Computed values

Al2La in Fd-3m, La on Al's site paired with one Al vacancy by PBEsol + transition-state theory with r²SCAN vibrations (remark: the same calculation in r2SCAN missed its lab check on diffusion in compounds) → log₁₀ of the defect's own diffusivity (cm²/s, not multiplied by defect concentration) at 300 °C -17.0
single aluminum adatom on the aluminum-terminated (100) face of CsCl-structured RuAl, unreconstructed surface, lowest-energy termination by PBEsol + transition-state theory with r²SCAN vibrations (remark: the same calculation in r2SCAN missed its lab check on pure metals' adatoms; uses lower magnetic states in which it wasn't relaxed) → log10 of the surface-defect hopping diffusivity in cm²/s at 300 °C -6.7, log10 surface mass diffusivity δD [cm³/s], stoichiometric crystal, 100 °C -42.0, log10 surface mass diffusivity δD [cm³/s], stoichiometric crystal, 300 °C -30.4, log10 surface mass diffusivity δD [cm³/s], stoichiometric crystal, 400 °C -27.2
orthorhombic lutetium silicide LuSi in Cmcm, no. 63, Lu self-interstitial (Lu_{i}) by r²SCAN + transition-state theory with r²SCAN vibrations (remark: this method missed its lab check on diffusion in compounds; its lowest form is Lu on Si's site plus Si interstitial) → log10(D_defect,c / cm² s⁻¹) at 300 °C -13.7
adatom of niobium on C40 NbSi2(11-20) with both Nb and Si in the outermost layer, unreconstructed surface, lowest-energy termination by RPBE + transition-state theory with r²SCAN vibrations (remark: the same calculation in r2SCAN missed its lab check on pure metals' adatoms; a lower path may exist; this ideal face wouldn't be stable in equilibrium) → log10 of the defect diffusion coefficient in cm²/s at 300 °C perpendicular to [001] -21.0, log10 [δ_sD_s (cm³/s)] across [001], 100 °C, stoichiometric compound -55.4, log10 [δ_sD_s (cm³/s)] across [001], 300 °C, stoichiometric compound -39.2, log10 [δ_sD_s (cm³/s)] across [001], 400 °C, stoichiometric compound -34.7
Al adatom on the Al-terminated (101) surface of I4/mmm Al4Ca, unreconstructed surface, lowest-energy termination by PBEsol + transition-state theory with r²SCAN vibrations (remark: the same calculation in r2SCAN missed its lab check on pure metals' adatoms; this ideal face wouldn't be stable in equilibrium) → log10 of the defect diffusion coefficient in cm²/s at 300 °C perpendicular to [010] -8.4
orthorhombic intermetallic Al2Ti in Cmmm, no. 65, Ti vacancy (VTi), with b the longer of the a and b axes by PBEsol + transition-state theory with r²SCAN vibrations (remark: the same calculation in r2SCAN missed its lab check on diffusion in compounds) → log10(D_defect,a / cm² s⁻¹) at 300 °C -22.0
orthorhombic calcium silicide CaSi in Cmcm, no. 63, Ca self-interstitial (Ca_{i}) by PBEsol + transition-state theory with r²SCAN vibrations (remark: the same calculation in r2SCAN missed its lab check on diffusion in compounds) → log10(D_defect,a / cm² s⁻¹) at 300 °C -8.7
PtAl2 in Fm-3m, Al vacancy by PBEsol + transition-state theory with r²SCAN vibrations (remark: the same calculation in r2SCAN missed its lab check on diffusion in compounds) → log₁₀ of the defect's own diffusivity (cm²/s, not multiplied by defect concentration) at 300 °C -10.0
Si vacancy on Ni/Si-terminated δ-Ni2Si(001), unreconstructed surface, lowest-energy termination by RPBE + transition-state theory with r²SCAN vibrations (remark: the same calculation in r2SCAN missed its lab check on pure metals' adatoms; its lowest form is Si vacancy plus Ni vacancy plus Ni adatom; a lower path may exist; a lower form of the defect may exist; may not be converged with the cell's size; this ideal face wouldn't be stable in equilibrium) → log10 of the defect diffusion coefficient in cm²/s at 300 °C perpendicular to [010] -11.6
Al adatom on Al-terminated L12 Al3Zr(110), unreconstructed surface, lowest-energy termination by r²SCAN + transition-state theory with r²SCAN vibrations (remark: this method missed its lab check on pure metals' adatoms) → log10 D of the defect itself, not weighted by its concentration, in cm²/s at 300 °C along [001] -9.9, base-10 logarithm of the surface mass-transport coefficient δD in cm³ s⁻¹ in the [001] direction at 100 °C, stoichiometric material -27.8, base-10 logarithm of the surface mass-transport coefficient δD in cm³ s⁻¹ in the [001] direction at 300 °C, stoichiometric material -21.5, base-10 logarithm of the surface mass-transport coefficient δD in cm³ s⁻¹ in the [001] direction at 400 °C, stoichiometric material -19.8
cubic intermetallic Al3Li in Pm-3m, no. 221, Li vacancy (VLi) by RPBE + transition-state theory with r²SCAN vibrations (remark: the same calculation in r2SCAN missed its lab check on diffusion in compounds; a lower path may exist) → log₁₀ of the defect's own diffusivity (cm²/s, not multiplied by defect concentration) at 300 °C -10.5
cubic intermetallic OsAl in Pm-3m, no. 221, Al on Os's site paired with one Os vacancy by r²SCAN + transition-state theory with r²SCAN vibrations (remark: this method missed its lab check on diffusion in compounds; uses lower magnetic states in which it wasn't relaxed) → log₁₀ of the defect's own diffusivity (cm²/s, not multiplied by defect concentration) at 300 °C -27.5
single Si adatom on the Si-terminated (011) surface of C54-TiSi2, top atoms shifted to the lowest form found in the cut's own cell, with a the shortest axis and c the longest by PBEsol + transition-state theory with r²SCAN vibrations (remark: the same calculation in r2SCAN missed its lab check on pure metals' adatoms; its lowest form is Si vacancy plus 2 × Si adatom; a lower path may exist; this form of the face wouldn't be stable in equilibrium) → log10 of the defect diffusion coefficient in cm²/s at 300 °C perpendicular to [-100] -10.3
Nb vacancy on Al/Nb-terminated D022 Al3Nb(112), unreconstructed by r²SCAN + transition-state theory with r²SCAN vibrations (remark: this method missed its lab check on pure metals' adatoms; a lower path may exist; uses lower magnetic states in which it wasn't relaxed; an unusually large prefactor, for which the harmonic approximation is untested) → log10 D of the defect itself, not weighted by its concentration, in cm²/s at 300 °C along [11-1] -45.2, base-10 logarithm of the surface mass-transport coefficient δD in cm³ s⁻¹ in the [11-1] direction at 100 °C, stoichiometric material -83.0, base-10 logarithm of the surface mass-transport coefficient δD in cm³ s⁻¹ in the [11-1] direction at 300 °C, stoichiometric material -56.5, base-10 logarithm of the surface mass-transport coefficient δD in cm³ s⁻¹ in the [11-1] direction at 400 °C, stoichiometric material -49.1
V_Cu on the Al–Cu-terminated C2/m CuAl(100) surface, ideal bulk cut, most stable termination, unit cell with β = 125° by PBEsol + transition-state theory with r²SCAN vibrations (remark: the same calculation in r2SCAN missed its lab check on pure metals' adatoms; a lower path may exist; this ideal face wouldn't be stable in equilibrium) → log10 of the defect diffusion coefficient in cm²/s at 300 °C perpendicular to [0-10] -16.1
Si-site vacancy at the Si-terminated surface of the MnP-type NiSi(101) slab, lowest-energy displacement pattern found for the top atoms in the termination's own unit cell by PBEsol + transition-state theory with r²SCAN vibrations (remark: the same calculation in r2SCAN missed its lab check on pure metals' adatoms; this form of the face wouldn't be stable in equilibrium) → log10 D of the defect itself, not weighted by its concentration, in cm²/s at 300 °C along [010] -5.7, base-10 logarithm of the surface mass-transport coefficient δD in cm³ s⁻¹ in the [010] direction at 100 °C, stoichiometric material -25.5, base-10 logarithm of the surface mass-transport coefficient δD in cm³ s⁻¹ in the [010] direction at 300 °C, stoichiometric material -20.9, base-10 logarithm of the surface mass-transport coefficient δD in cm³ s⁻¹ in the [010] direction at 400 °C, stoichiometric material -19.6
tetragonal zirconium silicide Zr2Si in I4/mcm, no. 140, Si on Zr's site paired with one Zr vacancy by PBEsol + transition-state theory with r²SCAN vibrations (remark: the same calculation in r2SCAN missed its lab check on diffusion in compounds; its lowest form is Si vacancy plus 2 × Si on Zr's site; a lower path may exist) → log10 D_defect (cm²/s) at 300 °C, in-plane (⊥ c) -21.1
Y adatom on Al/Y-terminated D019 Al3Y(0001), unreconstructed by PBEsol + transition-state theory with r²SCAN vibrations (remark: the same calculation in r2SCAN missed its lab check on pure metals' adatoms; this ideal face wouldn't be stable in equilibrium) → log10 of the surface-defect hopping diffusivity in cm²/s at 300 °C -14.7, log10 surface mass diffusivity δD [cm³/s], stoichiometric crystal, 100 °C -37.6, log10 surface mass diffusivity δD [cm³/s], stoichiometric crystal, 300 °C -27.4, log10 surface mass diffusivity δD [cm³/s], stoichiometric crystal, 400 °C -24.6
single silicon adatom on the silicon-terminated (001) face of MnP-structured RhSi, unreconstructed surface, lowest-energy termination by PBEsol + transition-state theory with r²SCAN vibrations (remark: the same calculation in r2SCAN missed its lab check on pure metals' adatoms; its lowest form is Si vacancy plus 2 × Si adatom; a lower form of the defect may exist; this ideal face wouldn't be stable in equilibrium) → log10 D of the defect itself, not weighted by its concentration, in cm²/s at 300 °C along [010] -9.5
Ru adatom on Ru/Si-terminated Pnma Ru2Si(010), unreconstructed by RPBE + transition-state theory with r²SCAN vibrations (remark: the same calculation in r2SCAN missed its lab check on pure metals' adatoms; its lowest form is Ru on Si's site plus Si adatom; this ideal face wouldn't be stable in equilibrium) → log10 of the defect diffusion coefficient in cm²/s at 300 °C perpendicular to [100] -8.9, log10 [δ_sD_s (cm³/s)] across [100], 100 °C, stoichiometric compound -37.0, log10 [δ_sD_s (cm³/s)] across [100], 300 °C, stoichiometric compound -27.0, log10 [δ_sD_s (cm³/s)] across [100], 400 °C, stoichiometric compound -24.3
ruthenium adatom on the mixed aluminum–ruthenium termination of Os2Al3-type Ru2Al3(110), unreconstructed by PBEsol + transition-state theory with r²SCAN vibrations (remark: the same calculation in r2SCAN missed its lab check on pure metals' adatoms; its lowest form is Ru on Al's site plus Al adatom; this ideal face wouldn't be stable in equilibrium; uses lower magnetic states in which it wasn't relaxed) → log10 of the defect diffusion coefficient in cm²/s at 300 °C perpendicular to [-110] -16.6, log10 [δ_sD_s (cm³/s)] across [-110], 100 °C, stoichiometric compound -50.8, log10 [δ_sD_s (cm³/s)] across [-110], 300 °C, stoichiometric compound -36.4, log10 [δ_sD_s (cm³/s)] across [-110], 400 °C, stoichiometric compound -32.5
Pd2Si in P-62m, Si vacancy by RPBE + transition-state theory with r²SCAN vibrations (remark: the same calculation in r2SCAN missed its lab check on diffusion in compounds; the barrier is too low for transition-state theory; the vibrations may not be converged with the k-points; the crystal distorts easily, so it may depend on the cell; may be far off, as the crystal is nearly unstable) → log10(D_defect,c / cm² s⁻¹) at 300 °C -3.2
the Cu vacancy on Al/Cu-terminated D513 Cu2Al3(10-10), ideal cut, lowest-energy termination by PBEsol + transition-state theory with r²SCAN vibrations (remark: the same calculation in r2SCAN missed its lab check on pure metals' adatoms; its lowest form is Cu vacancy plus Al on Cu's site plus Cu on Al's site; this ideal face wouldn't be stable in equilibrium) → log10 D of the defect itself, not weighted by its concentration, in cm²/s at 300 °C along [010] -14.9
PdSi in Pnma, Pd vacancy by PBEsol + transition-state theory with r²SCAN vibrations (remark: the same calculation in r2SCAN missed its lab check on diffusion in compounds; a lower path may exist) → log10(D_defect,c / cm² s⁻¹) at 300 °C -21.3
cubic intermetallic LiAl in Fd-3m, no. 227, Li on Al's site paired with one Al vacancy by r²SCAN + transition-state theory with r²SCAN vibrations (remark: this method missed its lab check on diffusion in compounds; its lowest form is Li vacancy plus 2 × Li on Al's site) → log₁₀ of the defect's own diffusivity (cm²/s, not multiplied by defect concentration) at 300 °C -14.3
cubic intermetallic Mo3Al in Pm-3n, no. 223, Al self-interstitial (Al_{i}) by r²SCAN + transition-state theory with r²SCAN vibrations (remark: this method missed its lab check on diffusion in compounds) → log₁₀ of the defect's own diffusivity (cm²/s, not multiplied by defect concentration) at 300 °C -6.0
orthorhombic intermetallic Ni5Al3 in Cmmm, no. 65, Al on Ni's site paired with one Ni vacancy, with b the longer of the a and b axes by PBEsol + transition-state theory with r²SCAN vibrations (remark: the same calculation in r2SCAN missed its lab check on diffusion in compounds) → log10(D_defect,c / cm² s⁻¹) at 300 °C -18.4
single Si vacancy at the mixed Si/Ti-terminated TiSi(010) surface (FeB type), unreconstructed by RPBE + transition-state theory with r²SCAN vibrations (remark: the same calculation in r2SCAN missed its lab check on pure metals' adatoms; uses lower magnetic states in which it wasn't relaxed; this ideal face wouldn't be stable in equilibrium) → log10 D of the defect itself, not weighted by its concentration, in cm²/s at 300 °C along [001] -20.1, base-10 logarithm of the surface mass-transport coefficient δD in cm³ s⁻¹ in the [001] direction at 100 °C, stoichiometric material -55.6, base-10 logarithm of the surface mass-transport coefficient δD in cm³ s⁻¹ in the [001] direction at 300 °C, stoichiometric material -39.2, base-10 logarithm of the surface mass-transport coefficient δD in cm³ s⁻¹ in the [001] direction at 400 °C, stoichiometric material -34.6
tetragonal hafnium silicide Hf2Si in I4/mcm, no. 140, Hf self-interstitial (Hf_{i}) by r²SCAN + transition-state theory with r²SCAN vibrations (remark: this method missed its lab check on diffusion in compounds; a lower path may exist) → log10 D_defect (cm²/s) at 300 °C, in-plane (⊥ c) -5.0
Si vacancy on the Os/Si-terminated (110) surface of CsCl-type OsSi, unreconstructed by PBEsol + transition-state theory with r²SCAN vibrations (remark: the same calculation in r2SCAN missed its lab check on pure metals' adatoms; this ideal face wouldn't be stable in equilibrium) → log10 of the defect diffusion coefficient in cm²/s at 300 °C perpendicular to [001] -17.7, log10 [δ_sD_s (cm³/s)] across [001], 100 °C, stoichiometric compound -68.4, log10 [δ_sD_s (cm³/s)] across [001], 300 °C, stoichiometric compound -47.6, log10 [δ_sD_s (cm³/s)] across [001], 400 °C, stoichiometric compound -41.8
tetragonal intermetallic Al3V in I4/mmm, no. 139, Al self-interstitial (Al_{i}), D0₂₂ phase by RPBE + transition-state theory with r²SCAN vibrations (remark: the same calculation in r2SCAN missed its lab check on diffusion in compounds; a lower path may exist) → log10(D_defect,c / cm² s⁻¹) at 300 °C -9.9
tetragonal intermetallic Al3Ti in I4/mmm, no. 139, Ti on Al's site paired with one Al vacancy, D0₂₂ phase by PBEsol + transition-state theory with r²SCAN vibrations (remark: the same calculation in r2SCAN missed its lab check on diffusion in compounds; its lowest form is Ti vacancy plus 2 × Ti on Al's site) → log10(D_defect,c / cm² s⁻¹) at 300 °C -17.7